Compound & System & Method & Remark & Log10 of the uptake rate on F-covered TiN over that on SiO2 (150 °C) & Log10 of the uptake rate on F-covered TiN over that on SiO2 (250 °C) & Log10 of the uptake rate on F-covered TiN over that on SiO2 (350 °C) \\
\hline
TiN(111), with a full layer of F in the places of the next N versus amorphous SiO2 with 4.1 OH per nm² & initial uptake of Mo(CO)6 with no inhibitor, partial pressure of the precursor: 10 Pa & transition-state theory on rev-vdW-DF2//r2SCAN+rVV10 (no better than guessing on published processes) & this method missed its lab check on sticking probabilities; first steps on ideal surfaces, not a film's selectivity; one patch of a glass that a learned potential made; the slab has a lower form; this approach missed its lab check on selectivity; uptake on F-covered TiN may be too low & -7.7 & -5.9 & -4.7 \\